DFT results

| crystal | symmetry | case | functional | remark | result |
|---|---|---|---|---|---|
| ordered W0.5Mo0.5O3 | P4/nmm | nitrogen-on-oxygen substitution (N_O) (next to 1 W), substituted fraction x = 1/24 | WC | - | net spin moment of the cell 1.009 μB; largest spin moment on one atom 0.227 μB |
| Cd3CoS4 | Amm2 | neutral S vacancy (next to 2 Cd and 2 Co), 32-atom cell | DFT-PBE | - | net spin moment of the cell 9.999 μB; largest spin moment on one atom 2.132 μB |
| HfZrSnSe6 | P3m1 | bismuth-on-selenium substitution (Bi_Se) (site 6 of 6), substituted fraction x = 1/24 | DFT-HSE06 | doubtful | net spin moment of the cell 0.000 μB; largest spin moment on one atom 0.000 μB |
| ordered Sc0.25Al0.75N | Pmm2 | neutral scandium monovacancy (V_Sc), supercell size: 32 atoms | DFT-PBE | - | net spin moment of the cell 3.001 μB |
| GaBP2 | P3m1 | Si substituting for Ga, 1 in 9 | DFT-PBEsol | doubtful | net spin moment of the cell 0.163 μB; largest spin moment on one atom 0.003 μB |
| ordered In0.5Al0.5As0.75Sb0.25 | R3m | neutral indium-on-antimony antisite (In_Sb), supercell size: 32 atoms | DFT-PBEsol | doubtful | net spin moment of the cell 0.160 μB; largest spin moment on one atom 0.012 μB |
| ThGeO4 | I41/amd | La substituting for Th, 1 in 6 | r2SCAN+D3(BJ) | - | net spin moment of the cell 1 μB; largest spin moment on one atom 0.084 μB |
| demicheleite-(Br) (BiSBr) | - | tellurium-on-bromine substitution (Te_Br), with 25% tellurium | r2SCAN+D4 | - | net spin moment of the cell 1 μB; largest spin moment on one atom 0.445 μB |